First-principles data

scalar-relativistic MP2 run on free pair of neutral krypton and rhodium atoms, lowest-energy state found, with respect to the isolated atoms (remark: not checked against measurements) finished: E_int at R = 1.6 Å = 12.05 eV, E_int at R = 1.8 Å = 4.289 eV, E_int at R = 2 Å = 1.328 eV, E_int at R = 2.2 Å = -0.088 eV, E_int at R = 2.4 Å = -0.402 eV, E_int at R = 2.8 Å = 0.096 eV
scalar-relativistic LDA run on free pair of neutral manganese and cobalt atoms, lowest-energy state found, with respect to the isolated atoms (remark: not checked against measurements) finished: E_int at R = 2 Å = -2.960 eV
scalar-relativistic MP2 run on an isolated pair of neutral Ca and Zn atoms, lowest electronic state found, relative to the separate atoms (remark: not checked against measurements; less sure, as one determinant describes the pair poorly) finished: E_int at R = 0.3 Å = 4369.2 eV, E_int at R = 1.3 Å = 27.52 eV, E_int at R = 1.4 Å = 19.76 eV, E_int at R = 1.5 Å = 14.57 eV, E_int at R = 1.6 Å = 10.95 eV
scalar-relativistic Hartree-Fock run on free pair of neutral chlorine and calcium atoms, lowest-energy state found, with respect to the isolated atoms (remark: not checked against measurements) finished: E_int at R = 0.45 Å = 1055.2 eV, E_int at R = 0.5 Å = 798.7 eV, E_int at R = 0.6 Å = 490.2 eV, E_int at R = 0.7 Å = 321.6 eV, E_int at R = 0.8 Å = 212.1 eV, E_int at R = 0.9 Å = 136.5 eV
scalar-relativistic MP2 run on free pair of neutral potassium and lanthanum atoms, lowest-energy state found, with respect to the isolated atoms (remark: not checked against measurements) finished: E_int at R = 1.6 Å = 23.24 eV, E_int at R = 1.8 Å = 12.42 eV, E_int at R = 2 Å = 6.409 eV, E_int at R = 2.2 Å = 3.245 eV, E_int at R = 2.4 Å = 1.785 eV, E_int at R = 2.6 Å = 1.015 eV
scalar-relativistic LDA run on free pair of neutral oxygen and magnesium atoms, lowest-energy state found, with respect to the isolated atoms (remark: not checked against measurements) finished: E_int at R = 0.3 Å = 1015.9 eV, E_int at R = 0.35 Å = 700.2 eV, E_int at R = 0.4 Å = 491.2 eV, E_int at R = 0.45 Å = 350.8 eV, E_int at R = 0.5 Å = 255.2 eV, E_int at R = 0.6 Å = 142.6 eV
scalar-relativistic ωB97M-V run on free pair of neutral silicon and xenon atoms, lowest-energy state found, with respect to the isolated atoms (remark: not checked against measurements) finished: E_int at R = 2 Å = 3.825 eV, E_int at R = 2.2 Å = 1.695 eV, E_int at R = 2.4 Å = 0.676 eV, E_int at R = 2.6 Å = 0.197 eV, E_int at R = 2.8 Å = -0.016 eV
scalar-relativistic r²SCAN run on free pair of neutral barium and thallium atoms, lowest-energy state found, with respect to the isolated atoms (remark: not checked against measurements; lacks spin-orbit coupling, which matters here) finished: E_int at R = 2 Å = 8.714 eV, E_int at R = 2.2 Å = 4.016 eV, E_int at R = 2.4 Å = 1.359 eV, E_int at R = 2.6 Å = -0.074 eV, E_int at R = 2.8 Å = -0.788 eV